Simulation summary

Cl_F (site 2 of 3) in Pd2F5 (space group P-1, triclinic) (1-in-20 replacement) was studied in SevenNet-l3i5 (machine-learned potential), where its substitution energy equals 1.31 eV.
H_O in MgAl2O4 (space group I41/amd, tetragonal) (1-in-16 replacement) was studied in PBEsol (remark: doubtful: this method may have relaxed the cell to another structure than the given one), where its substitution energy equals 7.95 eV.
Within SCAN+rVV10, Hg_Au in AuNiSb (space group F-43m, cubic) (1-in-8 replacement) (remark: doubtful) is found to have a substitution energy of 0.34 eV.
Within r²SCAN, Ta_Ti in TiFe4In (space group F-43m, cubic) (1-in-4 replacement) (remark: doubtful) is found to have a substitution energy of 0.54 eV.
Within BEEF-vdW, Zn substituting for Pd in Y2Pd6B (space group Fm-3m) (1 in 24) (remark: doubtful: it includes the strain energy of another functional's geometry) is found to have a substitution energy of 1.34 eV.
Within r²SCAN, Li_Cd (site 2 of 4) in ordered Mg0.2Cd0.8S0.4Se0.6 (space group Cm, monoclinic) (1-in-12 replacement) is found to have a substitution energy of 0.25 eV.
Within MS-B86bl, Pb_In (site 3 of 3) in In6AlPSb6 (space group P1, triclinic) (1-in-12 replacement) (remark: doubtful: it includes the strain energy of another functional's geometry) is found to have a substitution energy of 0.86 eV.
Au_Ni in RhNi2Zn3 (space group P4/mmm, tetragonal) (1-in-8 replacement) was studied in OFR2 (remark: doubtful: it includes the strain energy of another functional's geometry), where its substitution energy equals 0.25 eV.
Within optB88-vdW, Te_Se (next to 3 Pt) in HfPtS2Se2 (space group P3m1, trigonal) (1-in-8 replacement) (remark: doubtful: it includes the strain energy of another functional's geometry) is found to have a substitution energy of 0.24 eV.
Sb_Bi in GdBiO4 (space group C2/c, monoclinic) (1-in-4 replacement) was studied in PET-OMat-S (machine-learned potential), where its substitution energy equals -2.02 eV.
Within HSE06, Pd_Rh (site 1 of 3) in Sr2Rh4AgSb3 (space group P-4m2, tetragonal) (1-in-16 replacement) (remark: doubtful: it includes the strain energy of another functional's geometry) is found to have a substitution energy of 0.19 eV.
Within PBEsol, S_P in Pd5ZnP (space group P4/mmm, tetragonal) (1-in-4 replacement) is found to have a substitution energy of 0.95 eV.